DFT results

According to r2SCAN, SnSi2As4 (P-42m) has a mean on site force constant (Sn) of 164 N/m, a mean on site force constant (Si) of 176 N/m and a mean on site force constant (As) of 141 N/m. At the r2SCAN level, monoclinic Sr$_2$SnO(PO$_4$)$_2$ (C2/c, No. 15) shows a mean on site force constant (Sr) of 100 N/m, a mean on site force constant (Sn) of 448 N/m, a mean on site force constant (P) of 1003 N/m and a mean on site force constant (O) of 321 N/m. At the r2SCAN level, alpha-Mg$_2$V$_2$O$_7$ (P2$_1$/c, No. 14) shows a mean on site force constant (Mg) of 152 N/m, a mean on site force constant (V) of 787 N/m and a mean on site force constant (O) of 263 N/m. At the r2SCAN+U level, monoclinic MnV$_2$O$_6$ (C2/c, No. 15) shows a mean on site force constant (Mn) of 134 N/m, a mean on site force constant (V) of 747 N/m and a mean on site force constant (O) of 243 N/m. According to r2SCAN, CsB3H8 (Cmcm) has a mean on site force constant (Cs) of 24 N/m, a mean on site force constant (B) of 460 N/m and a mean on site force constant (H) of 144 N/m. At the r2SCAN+U level, K2CrCl5·H2O (Pnma) shows a mean on site force constant (K) of 23 N/m, a mean on site force constant (Cr) of 255 N/m, a mean on site force constant (O) of 594 N/m, a mean on site force constant (H) of 257 N/m and a mean on site force constant (Cl) of 68 N/m. At the r2SCAN level, tetragonal Ba$_2$YNbO$_6$ (I4/m, No. 87) shows a mean on site force constant (Ba) of 89 N/m, a mean on site force constant (Y) of 254 N/m, a mean on site force constant (Nb) of 425 N/m and a mean on site force constant (O) of 156 N/m. At the r2SCAN+U level, tetragonal Sr$_2$MnMoO$_6$ (I4/m, No. 87) shows a mean on site force constant (Sr) of 101 N/m, a mean on site force constant (Mn) of 289 N/m, a mean on site force constant (Mo) of 468 N/m and a mean on site force constant (O) of 172 N/m. According to r2SCAN, orthorhombic Li$_2$CuO$_2$ (Immm, No. 71) has a mean on site force constant (Li) of 89 N/m, a mean on site force constant (Cu) of 234 N/m and a mean on site force constant (O) of 185 N/m. At the r2SCAN level, YScO3 (Ibca) shows a mean on site force constant (Y) of 281 N/m, a mean on site force constant (Sc) of 224 N/m and a mean on site force constant (O) of 176 N/m. At the r2SCAN+rVV10 level, hexagonal ordered Ba$_{0.5}$Ca$_{0.5}$As (P$\bar{6}$m2, No. 187) shows a mean on site force constant (Ba) of 68 N/m, a mean on site force constant (Ca) of 80 N/m and a mean on site force constant (As) of 89 N/m. According to r2SCAN, hexagonal LuInO$_3$ (P6$_3$cm, No. 185) has a mean on site force constant (Lu) of 207 N/m, a mean on site force constant (In) of 312 N/m and a mean on site force constant (O) of 186 N/m. At the r2SCAN level, cubic Cs$_2$Ba$_2$(CO$_3$)$_3$ (I2$_1$3, No. 199) shows a mean on site force constant (Cs) of 38 N/m, a mean on site force constant (Ba) of 103 N/m, a mean on site force constant (C) of 868 N/m and a mean on site force constant (O) of 359 N/m. According to r2SCAN, florenskyite (TiFeP) has a mean on site force constant (Ti) of 174 N/m, a mean on site force constant (Fe) of 172 N/m and a mean on site force constant (P) of 225 N/m. At the r2SCAN level, Co2VGa (Fm-3m) shows a mean on site force constant (Co) of 157 N/m, a mean on site force constant (V) of 182 N/m and a mean on site force constant (Ga) of 182 N/m. At the r2SCAN+U+rVV10 level, monoclinic Mn$_3$In$_2$Cl$_8$ (C2/m, No. 12) shows a mean on site force constant (Mn) of 86 N/m, a mean on site force constant (In) of 24 N/m and a mean on site force constant (Cl) of 57 N/m. According to r2SCAN, MgZrPt2Sb2 (I-42d) has a mean on site force constant (Mg) of 74 N/m, a mean on site force constant (Zr) of 206 N/m, a mean on site force constant (Pt) of 151 N/m and a mean on site force constant (Sb) of 161 N/m. According to r2SCAN, monoclinic TlAlF$_4$ (C2/c, No. 15) has a mean on site force constant (Tl) of 36 N/m, a mean on site force constant (Al) of 375 N/m and a mean on site force constant (F) of 143 N/m. According to r2SCAN, orthorhombic Na$_2$LiAlP$_2$ (Cmce, No. 64) has a mean on site force constant (Na) of 32 N/m, a mean on site force constant (Li) of 59 N/m, a mean on site force constant (Al) of 161 N/m and a mean on site force constant (P) of 125 N/m. According to r2SCAN, Er2Mg2Ru (I4/mmm) has a mean on site force constant (Er) of 112 N/m, a mean on site force constant (Mg) of 49 N/m and a mean on site force constant (Ru) of 123 N/m. According to r2SCAN, hexagonal Ru$_2$B$_3$ (P6$_3$/mmc, No. 194) has a mean on site force constant (Ru) of 421 N/m and a mean on site force constant (B) of 232 N/m. At the r2SCAN+rVV10 level, orthorhombic ScInS$_3$ (Cmc2$_1$, No. 36) shows a mean on site force constant (Sc) of 124 N/m, a mean on site force constant (In) of 168 N/m and a mean on site force constant (S) of 125 N/m. At the r2SCAN+U level, cubic Ba$_2$MnIrO$_6$ (Fm$\bar{3}$m, No. 225) shows a mean on site force constant (Ba) of 98 N/m, a mean on site force constant (Mn) of 102 N/m, a mean on site force constant (Ir) of 579 N/m and a mean on site force constant (O) of 146 N/m. According to r2SCAN, monoclinic CaIrO$_4$ (P2$_1$, No. 4) has a mean on site force constant (Ca) of 118 N/m, a mean on site force constant (Ir) of 661 N/m and a mean on site force constant (O) of 212 N/m. According to r2SCAN, rhombohedral Ba$_2$Hf$_7$O$_{16}$ (R$\bar{3}$, No. 148) has a mean on site force constant (Ba) of 152 N/m, a mean on site force constant (Hf) of 348 N/m and a mean on site force constant (O) of 205 N/m. According to r2SCAN, orthorhombic HfVP (Pnma, No. 62) has a mean on site force constant (Hf) of 218 N/m, a mean on site force constant (V) of 226 N/m and a mean on site force constant (P) of 224 N/m. At the r2SCAN level, MgCuP (Pnma) shows a mean on site force constant (Mg) of 78 N/m, a mean on site force constant (Cu) of 61 N/m and a mean on site force constant (P) of 139 N/m. At the r2SCAN level, B3AsO6 (C2) shows a mean on site force constant (B) of 606 N/m, a mean on site force constant (As) of 348 N/m and a mean on site force constant (O) of 421 N/m. At the r2SCAN level, BaCaSbF7 (P21/c) shows a mean on site force constant (Ba) of 92 N/m, a mean on site force constant (Ca) of 136 N/m, a mean on site force constant (Sb) of 275 N/m and a mean on site force constant (F) of 78 N/m. According to r2SCAN, tremolite (Ca$_2$Mg$_5$Si$_8$O$_{22}$(OH)$_2$) has a mean on site force constant (Ca) of 133 N/m, a mean on site force constant (Mg) of 187 N/m, a mean on site force constant (H) of 292 N/m, a mean on site force constant (Si) of 753 N/m and a mean on site force constant (O) of 351 N/m. According to r2SCAN+rVV10, hexagonal Ni$_2$SbTe$_2$ (P6$_3$/mmc, No. 194) has a mean on site force constant (Ni) of 129 N/m, a mean on site force constant (Sb) of 134 N/m and a mean on site force constant (Te) of 112 N/m. At the r2SCAN level, cubic AgMgCr$_4$Se$_8$ (F$\bar{4}$3m, No. 216) shows a mean on site force constant (Ag) of 74 N/m, a mean on site force constant (Mg) of 93 N/m, a mean on site force constant (Cr) of 142 N/m and a mean on site force constant (Se) of 122 N/m.